Relaxed structures from a DFT study of the aqueous cleavage of the Al-O bond of Al(OH)2(H2O)-OAl(OH)2(H2O) (a cluster model of Al2O3) by H2SO4; 3 further explicit waters, its parts already together

They can include metastable forms and fragments. Learned potentials proposed many of the starting structures.

The products' complex (2 Al, 16 H, 14 O and 1 S atoms, singlet), relaxed in B3LYP-D4 in a continuum of water:
33
pbc="F F F"
O -0.002 1.625 2.269
Al -1.323 0.673 2.976
O -0.743 -1.004 2.939
O -1.914 1.227 4.523
O -2.635 0.751 1.78
Al -0.166 -0.632 -0.899
O 0.23 1.109 -0.224
O 0.37 -1.523 0.696
O -0.707 -2.375 -1.63
O 3.945 -0.901 -1.918
S 2.892 -0.357 -1.071
O 1.551 -0.895 -1.587
O 3.011 -0.774 0.339
O 2.807 1.126 -1.177
O -0.635 0.111 -2.617
O 1.217 1.797 -3.388
O -1.953 -0.443 -0.325
H 0.857 1.624 2.714
H -1.315 -1.705 3.279
H 1.337 -1.404 0.836
H -1.29 1.296 5.257
H 1.653 1.578 -4.227
H -0.097 -1.348 1.594
H -0.331 -3.166 -1.208
H -0.632 -2.507 -2.59
H 1.894 1.634 -2.691
H 1.117 1.425 -0.511
H -1.506 0.536 -2.676
H 0.043 0.76 -2.995
H 0.161 1.31 0.783
H -3.068 1.601 1.617
H -2.519 -1.228 -0.396
H -2.247 0.08 0.528

The reactants' complex (2 Al, 16 H, 14 O and 1 S atoms, singlet), relaxed in B3LYP-D4 in a continuum of water:
33
pbc="F F F"
O 2.115 2.208 -1.73
Al 2.777 0.655 -1.192
O 2.634 -0.596 -2.435
O 4.342 0.673 -0.443
O 1.458 0.115 -0.082
Al -0.373 -0.048 -0.459
O -2.218 -0.179 -0.947
O -0.474 -1.785 0.357
O -0.826 0.751 1.215
O -2.227 -2.226 2.193
S -3.438 -1.356 2.037
O -3.05 0.051 2.363
O -3.86 -1.403 0.598
O -4.522 -1.815 2.907
O 0.103 -0.91 -2.111
O -0.374 1.676 -1.357
O 1.445 0.357 2.642
H 2.43 2.608 -2.552
H 2.994 -0.437 -3.319
H -2.657 0.609 -1.302
H 1.493 -0.412 3.233
H -2.896 -0.672 -0.36
H -1.146 -1.992 1.097
H -0.114 0.695 1.898
H -1.7 0.519 1.672
H -0.839 2.393 -0.897
H 1.659 0.129 0.88
H 4.592 1.437 0.094
H -0.445 -0.727 -2.89
H 0.563 2.019 -1.575
H 1.084 -0.86 -2.391
H -0.455 -2.547 -0.243
H 1.922 1.068 3.097
